wurtzite AlN (P63mc), C on N's site next to Mg on Al's site, charge 0, spin 1, about Cs symmetry, nucleus: N with 4 Al at 1.89 to 1.90 Å, 2.94 Å from the atom with the most spin; DD-PBE0 on HSE06 geometries (remark: the ground state is unsure); a_iso(¹⁴N) 2.36 MHz; ¹⁴N anisotropic hyperfine constant b (A∥ = a + 2b) 1.22 MHz; CQ(¹⁴N) 0.17 MHz; N↑ − N↓ in the atom's Voronoi cell 0.040 electrons